CuCo (space group C2/m, no. 12) (-1.6% uniaxial deformation along [100]) was studied in DFT-PBE, where its lattice parameter a equals 8.942 Å, its unit-cell parameter b equals 2.541 Å, its c-axis lattice parameter equals 4.389 Å, its mass per unit volume equals 8.886 g/cc, its average distance from each atom to its closest neighbor equals 2.429 Å and its minimum first-shell coordination distance d_min of Cu equals 2.449 Å.

Within DFT-PBE, PbCdI4 (space group P4/mmm) is found to have an enthalpy of formation of -0.49 eV atom⁻¹.

Within DFT (r2SCAN), Mo7Ti (space group C2/m, no. 12) (-3% uniaxial deformation along [001]) is found to have a lattice parameter a of 5.493 Å, a unit-cell parameter b of 9.022 Å, a c-axis lattice parameter of 5.282 Å, a mass per unit volume of 9.636 g/cc, an average distance from each atom to its closest neighbor of 2.634 Å and a minimum first-shell coordination distance d_min of Mo of 2.626 Å.

Within PET-OMAD-S (machine-learned potential), BAlN2 (space group P3m1, no. 156) is found to have a mean atomic volume of 8.2 Å^3/atom.

Within DFT-PBEsol, a two-dimensional crystal of HgSnSe2 is found to have an E_vac − E_VBM of 5.51 eV.

SnMg2SiN4 (space group I-4, no. 82) (under biaxial strain of +1% in the (001) plane) was studied in DFT-PBEsol, where its lattice parameter a equals 4.758 Å, its c-axis lattice parameter equals 8.671 Å, its mass per unit volume equals 4.254 g/cc, its average distance from each atom to its closest neighbor equals 1.889 Å, its minimum first-shell coordination distance d_min of N equals 1.767 Å and its maximum distance from N to its first-shell neighbors equals 1.767 Å.

Within DFT (r2SCAN), Co4C2AsCl (space group P-6m2, no. 187) is found to have a lattice parameter a of 3.011 Å, a c-axis lattice parameter of 10.97 Å, a mass per unit volume of 7.131 g/cc, an average distance from each atom to its closest neighbor of 2.092 Å, a minimum first-shell coordination distance d_min of C of 1.911 Å and a maximum distance from C to its first-shell neighbors of 2.014 Å.

Within DFT (r2SCAN), ordered W0.75Mo0.25O3 (space group Cm, no. 8) (-2.4% uniaxial deformation along [100]) is found to have a lattice parameter a of 10.47 Å, a unit-cell parameter b of 10.80 Å, a c-axis lattice parameter of 3.949 Å, a mass per unit volume of 6.243 g/cc, an average distance from each atom to its closest neighbor of 1.785 Å and a minimum first-shell coordination distance d_min of Mo of 1.719 Å.

ZrHfSi2O8 (space group C222, no. 21) was studied in DFT (r2SCAN) (remark: doubtful), where its reciprocal of the direction-averaged inverse hole effective mass equals 4.541 mₑ.

WMo4S10 (space group Cm) (+3% biaxial strain in the (100) plane) was studied in PBE+D3(BJ), where its mean atomic volume equals 18.1 Å^3/atom.

AlGa2SbAs2 (space group Cm, no. 8) was studied in PET-OMat-S (machine-learned potential), where its G_VRH equals 35.12 GPa, its Young's modulus E in the Hill approximation equals 87.04 GPa, its ν_VRH equals 0.239, its theoretical Vickers hardness (H_v, empirical model) equals 5.303 GPa, its v_L (polycrystal) equals 4.659 km s⁻¹ and its speed of sound (shear waves, polycrystal) equals 2.728 km s⁻¹.

Within DFT-PBEsol, InBSF4 (space group F-43m) is found to have a mean atomic volume of 12.5 Å^3/atom.

Within DFT (LDA), Cd4SSeTe2 (space group Pm, no. 6) is found to have a density of states within about 0.2 eV of the Fermi energy of 0.263 states/eV per atom.

Ti2ScTlS6 (space group Pmm2, no. 25) was studied in DFT-PBEsol, where its calculated minimum direct band gap equals 0.557 eV.

Within DFT (r2SCAN), SnZrSr2O6 (space group I4/m, no. 87) (under biaxial strain of +1.5% in the (001) plane) is found to have a ΔE vs. the undeformed cell of 5.161 meV per atom and an average in-plane stress (tensile positive) of 4.229 GPa.

RhMn3N (space group Pm-3m, no. 221) was studied in DFT (r2SCAN), where its density of states within about 0.2 eV of the Fermi energy equals 1.283 states/eV per atom.